Simulation summary

| Crystal | Symmetry | System | Method | Remark | Work function φ [eV] |
|---|---|---|---|---|---|
| WSnS2Se2 | Cm, no. 8 | 2D slab, 1L | rVV10 | doubtful | 5.67 |
| Cr3Mn4 | I4/mmm | (101) surface, 8.2 Å film | v2-sregTM | - | 4.35 |
| LaFe2Si | - | slab model of the (11-20) surface, ≈8-Å-thick layer with the outermost Fe substituted by Mn, indices in the ordered crystal's lattice basis | DFT (r2SCAN) | doubtful | 3.77 |
| Hf4AlC2Te | P-6m2 | (11-20) surface, 6.7 Å film | hybrid DFT (HSE06) | - | 3.63 |
| Mg3Si2 | - | slab model of the (100) surface, with a thickness of about 8 Å | DFT (PBEsol) | - | 3.86 |
| Ti2MoAu | Fm-3m | (110) surface, 8.9 Å film | DFT (r2SCAN) | - | 4.53 |
| Mg2Au3Bi | P4/mmm, no. 123 | (1 0 1) facet, t_film = 15.8 Å | OFR2 | - | 3.86 |
| Ni5Ga2Si | I4/mmm | (100) surface, 3.6 Å film | DFT (r2SCAN) | - | 4.65 |
| NaLuO2 | R-3m | (10-10) surface, 4.8 Å film | r²SCAN+rVV10 | - | 3.63 |
| ScZrP2 | R-3m, no. 166 | (11-20) facet, t_film = 9.2 Å | r²SCAN+SOC | - | 3.82 |
| Ta4Nb2C5 | C2/m | (110) surface, 13.5 Å film | hybrid DFT (HSE06) | - | 3.52 |
| MgHfBi | - | slab model of the (100) surface, approximately 11 Å in thickness, {110}-oriented with respect to the parent tetragonal axes | BLYP | - | 3.61 |